We ran PBEsol+DMFT at 600 K on orthorhombic SrMnO₂ (Cmc2₁) (double counting: following, kelvin: 600) and found that its smaller of the magnetic-ion shares of the valence and conduction band edge states in DMFT, taken as 0 when no gap exists or a wide band sets it is 0.0 % and its DMFT lasting moment m averaged over the Mn sites is 4.8 Bohr magnetons.

We ran r²SCAN on monoclinic Ag₂RuTaO₆ (P2₁/c) and found that its heat of formation is -1.5 eV/atom.

When RbPF6 (R-3) is calculated with r²SCAN, the density is 3.37 g/cm3, the energy above the convex hull of competing phases is -217 meV/atom and the cohesive energy Ec is 4.21 eV/atom.

We ran r2SCAN+U on triclinic BeFe(BF₄)F₃ (P1) (remark: the magnetic order is undecided) and found that its total magnetic moment per atom is 0.4 μ_B/atom.

We ran DD-r2SCANH with spin-orbit coupling on rhombohedral Cs₃Au₃SbAs (R3m) and found that its calculated VBM–CBM gap is 2.0 eV.

We ran G0W0 with the Bethe-Salpeter equation (from r2SCAN) on monoclinic SrCa₃B₁₆O₂₈ (Pm) and found that its calculated G0W0+BSE optical gap is 9.46 eV and its calculated electron–hole binding energy counted in the optical gap E_opt is 1.24 eV.

When orthorhombic Th₇Ni₃As₁₄ (Imm2) is calculated with r²SCAN, the calculated VBM–CBM gap is 0.0 eV.

We ran r2SCAN+U on Li4VO2F3 (C2/m) and found that its total magnetic moment per atom is 0.0 μ_B/atom.

We ran HSEsol on orthorhombic CsNaSb₂ (C222₁) and found that its heat of formation is -0.5 eV/atom.

We ran r²SCAN on tetragonal TiPt₄InSi (P4/mmm) and found that its heat of formation is -0.7 eV/atom.

When trigonal NaCa₂Ru₃O₉ (P3̄c1) is calculated with r²SCAN, the density is 5.41 g/cm3, the energy above the convex hull of competing phases is 20 meV/atom, the cohesive energy Ec is 5.15 eV/atom and the density of states at the Fermi level is 0.17 per eV per atom.

We ran r2SCAN+rVV10 on LaPaO4 (I41/amd) and found that its shear modulus is 66 GPa and its modulus of elasticity in tension is 177 GPa.

When trigonal BaMg₂Sb₂ (P3̄m1) is calculated with r²SCAN, the total magnetic moment per atom is 0.0 μ_B/atom.

We ran r²SCAN on rhombohedral Gd₄C₂NF (R3m) and found that its heat of formation is -1.4 eV/atom.

We ran PBE on cubic CoB (Pm3̄m) and found that its density is 7.59 g/cm3, its energy above the convex hull of competing phases is 278 meV/atom, its cohesive energy Ec is 5.76 eV/atom and its density of states at the Fermi level is 0.40 per eV per atom. Measurements on CoB (Pnma) find a density of 7.25 g/cm³ (291 K).

When rhombohedral NaGeH₃ (R3m) is calculated with r²SCAN, the V/N is 15 Å³/atom.